HSE gives AlGa4As3N2 (space group #5) (remark: doubtful: it includes the strain energy of another functional's geometry) a formation enthalpy of -0.4 eV/atom. r²SCAN predicts that CaGeF6 (space group #225) has a formation enthalpy of -3.3 eV/atom.